Computed values

tetragonal CrMoO6V [P42nm] / HSE / computed energy band gap 1.11 eV